{"compound": "CsCl-type RhAl", "system": "at p = 2.5 GPa", "method": "r2SCAN", "density of states within about 0.2 eV of the Fermi level [states/eV per atom]": 0.247, "mean Fermi velocity [10⁵ m/s]": 6.101}
{"compound": "Al3PAs2", "space_group": "Imm2", "method": "PET-OMat-S (machine-learned potential)", "volume [Å³/atom]": 22.6}
{"compound": "SnSi2", "space_group": "P3m1", "method": "SCAN", "density of states within about 0.4 eV of the Fermi level [states/eV per atom]": 0.115}
{"compound": "alpha-CsSnI3", "space_group": "Pm-3m", "system": "uniaxially strained by -2% along [001]", "method": "HSE06", "calculated smallest direct gap [eV]": 0.720}